Within r²SCAN, an O atom (neighbours Zn at 2.02 Å (which has 4 O), Ga at 2.07 Å (5 O), Zn at 2.10 Å (4 O), In at 2.21 Å (5 O); 3.83 Å from the defect) at an O vacancy (charge +2; the missing O was bonded to 4 Zn; nearest metals Zn at 2.0 Å, Zn at 2.1 Å, Zn at 2.1 Å, Zn at 2.3 Å and Ga at 3.3 Å) in amorphous InGaZnO_x (In/Ga/Zn molar ratio 5/1/6) (remark: such values missed their lab check; a learned potential made the glass) is found to have a C_Q (e²qQ/h) of ¹⁷O of -3.02 MHz and an asymmetry parameter of the nuclear quadrupole interaction of 0.64. An O atom (bonded to 3 In and 2 Zn; to 3 In and 1 Zn without the defect; 3.06 Å from the defect) at interstitial H (charge -1; as a hydroxyl; nearest metals Ga at 2.4 Å, In at 2.6 Å, In at 2.7 Å, In at 2.7 Å and In at 3.2 Å) in amorphous InGaZnO_x (In/Ga/Zn molar ratio 10/1/1) was studied in HSE06 on r²SCAN geometries (remark: such values missed their lab check; a learned potential made the glass; metals trap two of the electrons, and in HSE06 such forms are almost never as stable as charge +1; includes a lasting rearrangement of the glass; the sign means little, as η is near 1), where its C_Q (e²qQ/h) of ¹⁷O equals 2.08 MHz.